rVV10 predicts that V6IrGe [#200] has a calculated electronic band gap of 0.00 eV.
hybrid DFT (HSE06) gives Ga2B2N2SbAs [#8] a calculated electronic band gap of 0.00 eV.